In3CoNa3O8 (R-3m); r2SCAN+U; effective mass of electrons in the (001) plane: 1.0 m_e; electron mass parallel to the c-axis: 1.7 m_e
Zn2AuBaP (I4mm); DFT-r2SCAN; electronic density of states N(E_F) with SO coupling: 0.24 per eV per atom
ZnAuPtZr (F-43m); DFT-r2SCAN; ΔE_f: -0.69 eV atom⁻¹
CuAgRbF6 (C2); DFT-r2SCAN; formation energy relative to the convex hull: 44 meV atom⁻¹; cohesive energy: 3.30 eV atom⁻¹; calculated density: 3.90 g/cm3
Pr3Cu3Sb4 (I-43d); DFT-r2SCAN; average volume of praseodymium atoms by Bader partitioning: 20.8 Å³; average volume of copper atoms by Bader partitioning: 16.2 Å³; average volume of antimony atoms by Bader partitioning: 31.1 Å³
Ru3Tm2Ge5 (Ibam); DFT-r2SCAN; ε″ (interband, 0.5 eV): 23; ε″ (interband, 0.75 eV): 30; ε″ (interband, 1 eV): 25; ε″ (interband, 1.25 eV): 17; ε″ (interband, 1.5 eV): 19; ε″ (interband, 2 eV): 15
PaInTl2S4 (P2/m); r2SCAN+rVV10; mean atomic volume: 27.5 Å3/atom
Cu2CoF8 (P-1); r2SCAN+U+rVV10 shifted to the HSE06 gap; refractive index at 589 nm in a direction 28° from the b axis: 1.39; refractive index for 589 nm light polarised at an angle of 42° to the a-axis: 2.03; n(589 nm) at 38° from c: 2.24